Simulation summary

We ran DFT (r2SCAN) on the coincidence interface of Rh(111) with Ta-terminated WC-type TaN(0001) (matched at 16:13 surface cells, rotated by 13.9°, TaN strained by 1.5% and 1.5%) (remark: not checked against measurements; an idealized interface) and found that its work of cleaving inside the Rh, leaving its interfacial layer attached is 3.48 J/m².
When the coincidence interface of Rh(111) with O-terminated α-quartz SiO2(0001) (matched at 13:4 surface cells, rotated by 13.9°, SiO2 strained by -1.5% and -1.5%) is calculated with DFT (PBEsol) (remark: not checked against measurements; an idealized interface; the bare oxygen-rich face may have a lower form; its electronic or magnetic state is unsure; the clean interface may be only metastable), the work of cleaving inside the Rh, leaving its interfacial layer attached is 5.30 J/m².